Calculated properties

Pd₂ZrO₆ (P3̄1m, No. 162) / HISS / calculated smallest direct gap: 3.825 eV
Pb₇Se₅Te₂ (C2/m, No. 12), point defect v(Pb) (q = 0) (site 4 of 4), vs. pure elements, 42 atoms/cell / r2SCAN+rVV10 / formation energy: 2.3 eV
SnNbHfS₆ (P312, No. 149), free-standing 2D crystal, 2 layers thick / r2SCAN+D3(BJ) / cleavage energy: 0.3 J/m²
Zn₃SSe₂ (Cc, No. 9), point defect Cl(S), 1/6 substitution / DFT (r2SCAN) (remark: doubtful) / substitution energy: 1.9 eV
AlCd₂AgS₄ (I4̄2m, No. 121), (100) facet, 14.3 Å slab / DFT-LDA / ionization potential: 6.3 eV
Hf₅Si₄ (P6₃/mcm, No. 193) / DFT (r2SCAN) / lattice constant a: 8.114 Å / lattice constant c: 5.553 Å
Au₄La (I4/mmm, No. 139), (001) facet, 9.7 Å slab / TM / density of states within about 0.2 eV of the Fermi level: 0.373 states/eV per atom
NiTaO4 (I41md) / PET-OMat-S (machine-learned potential) / elastic constant C44: 54.74 GPa / Poisson's ratio (Hill average): 0.319 / longitudinal speed of sound in a polycrystal: 5.337 km/s / transverse speed of sound in a polycrystal: 2.751 km/s / elastic Debye temperature: 409.9 K
In₃Pt₂RhLa₃ (P31m, No. 157), point defect Pb(In), 1/9 substitution / mBEEF (remark: doubtful: it includes the strain energy of another functional's geometry) / substitution energy: 0.1 eV
La8SiGe7 (Cm) / PET-MAD-S 1.6 (machine-learned potential) / bulk modulus: 56 GPa
Ta₂Te₃, point defect Se(Te) (site 1 of 3) in a sheet, 1/18 substitution / DFT (r2SCAN) / substitution energy: -0.7 eV
YCaTeSe (R3m, No. 160) / DFT (r2SCAN) / density of states within about 0.4 eV of the Fermi level: 0.390 states/eV per atom
In₄NAs₃ (Amm2, No. 38), point defect In(As) (q = 0) (site 1 of 2), vs. pure elements, 32 atoms/cell / DFT (r2SCAN) / formation energy: 1.7 eV
L21 AlAu₂Sc, point defect Pb(Al), 1/8 substitution / hybrid DFT (HSE06) / density of states within about 0.4 eV of the Fermi level: 0.306 states/eV per atom
FeTa₄P (P4/mcc, No. 124), point defect v(Fe) (q = 0), 24-site supercell / PBEsol+DMFT / largest lasting moment of a d shell in the paramagnet: 0.217 μB / largest instantaneous moment of a d shell: 1.750 μB
Sn₃Ag₈ (C2/m, No. 12), (100) facet, 4.5 Å slab / DFT (r2SCAN) / surface energy: 0.8 J/m²
In2S2Se (R-3m), sheet, 1 layer / r2SCAN+D4 / mean electron effective mass: 0.25 electron masses
Ba2LaTaO6 (R-3), Pb substituting for Ta, 1 in 4 / r2SCAN+rVV10 / net spin moment of the cell: 1 μB / largest spin moment on one atom: 0.146 μB
In₄Pd₅Pt₄ (P1̄, No. 2), point defect v(Pd) (q = 0) (site 3 of 3), vs. pure elements, 26 atoms/cell / optB88-vdW (remark: doubtful: it includes the strain energy of another functional's geometry) / formation energy: 0.8 eV
HfLa₂CaO₆ (P2₁/c, No. 14) / DFT (PBEsol) / formation energy: -3.5 eV per atom
InPtRhHf (I4̄m2, No. 119), (100) facet, 6.3 Å slab / v2-sregTM / calculated band gap: 0.0 eV
TaRh2Al, (110) film, about 10 Å thick, with In for the outermost Al / DFT (PBEsol) / mean distance to the nearest neighbour: 2.613 Å / height between the outermost atoms: 9.210 Å / distance from a replaced site to the nearest atom of the rest of the film: 2.754 Å
NiAg₂Sr₂O₂Se₂ (I4/mmm, No. 139), (100) facet, 4.0 Å slab / DFT (PBEsol) / density of states within about 0.2 eV of the Fermi level: 0.284 states/eV per atom / spin polarisation near the Fermi level: -53.74 % / largest spin moment on one atom: 1.142 μB
USi (Pnma, No. 62), (010) facet, 3.5 Å slab / BEEF-vdW / net magnetic moment: 1.5 μB per atom
Hf2TaS4Te2 (P3m1), Sb substituting for Te (next to 3 Ta), 1 in 8 / rVV10 / density of states within about 0.4 eV of the Fermi level: 0.376 states/eV per atom
ordered Sn₀.₀₆₂₅Ge₀.₀₆₂₅Si₀.₈₇₅ (I4̄m2, No. 119), point defect v(Si) (q = 0) (next to 1 Ge and 3 Si), vs. pure elements, 32 atoms/cell / SG4 / formation energy: 3.2 eV
Co₃Si₇ (Im3̄m, No. 229), point defect In(Si) (4-fold site), 1/28 substitution / SCAN+rVV10 / calculated gap between filled and empty levels: 0.000 eV
Al₂GeSe (Pmmm, No. 47) / hybrid DFT (HSE06) / density of states within about 0.4 eV of the Fermi level: 0.190 states/eV per atom
AlTiN (I4̄m2, No. 119), point defect Cr(Ti), 1/10 substitution / DFT (r2SCAN) / density of states within about 0.4 eV of the Fermi level: 0.450 states/eV per atom / spin polarisation near the Fermi level: 0.59 % / net spin moment of the cell: 0.715 μB / largest spin moment on one atom: 2.381 μB
Ca4Al3Si (Pmm2), neutral Ca vacancy (next to 3 Al and 4 Si), 32-atom cell, from the pure elements / DFT (PBEsol) / formation energy: 2.7 eV
Ta3V3Rh2 (R32), (10-10) surface, 4.0 Å film / hybrid DFT (HSE06) / work function: 4.1 eV
Pd₉Nb₂Y (P4/mmm, No. 123), point defect W(Nb), 1/8 substitution / r2SCAN+SOC (remark: doubtful: it includes the strain energy of another functional's geometry) / substitution energy: 2.1 eV